{"formula": "Sr4TlSb3O", "sg": "I4/mcm", "xc": "r2SCAN+rVV10", "bare conduction-electron plasma energy Ep [eV]": 1.52, "minimum unscreened plasma energy over polarizations [eV]": 0.92, "lowest plasmon energy ħω_pl [eV]": 11.51, "total solar absorptance of an opaque surface [%]": 63, "luminous transmittance of a 10 nm thick film [%]": 40, "bandwidth of hyperbolic dispersion [eV]": 0.00}
{"formula": "SrNiGeN", "sg": "P4/nmm", "xc": "DFT-r2SCAN", "bare conduction-electron plasma energy Ep [eV]": 2.97, "minimum unscreened plasma energy over polarizations [eV]": 2.03, "lowest plasmon energy ħω_pl [eV]": 13.97, "total solar absorptance of an opaque surface [%]": 60, "luminous transmittance of a 10 nm thick film [%]": 47, "bandwidth of hyperbolic dispersion [eV]": 0.00}
{"formula": "Y2Pt4Ga5", "sg": "Fmmm", "xc": "DFT-r2SCAN", "bare conduction-electron plasma energy Ep [eV]": 3.45, "minimum unscreened plasma energy over polarizations [eV]": 2.96, "lowest plasmon energy ħω_pl [eV]": 14.63, "total solar absorptance of an opaque surface [%]": 43, "luminous transmittance of a 10 nm thick film [%]": 28, "bandwidth of hyperbolic dispersion [eV]": 0.00}
{"formula": "SrMgAu5", "sg": "I-4m2", "xc": "DFT-r2SCAN", "bare conduction-electron plasma energy Ep [eV]": 4.85, "minimum unscreened plasma energy over polarizations [eV]": 4.50, "quasi-static Q_LSPR (−ε1/ε2) at 633 nm": 0.64, "total solar absorptance of an opaque surface [%]": 33, "luminous transmittance of a 10 nm thick film [%]": 30, "bandwidth of hyperbolic dispersion [eV]": 0.00}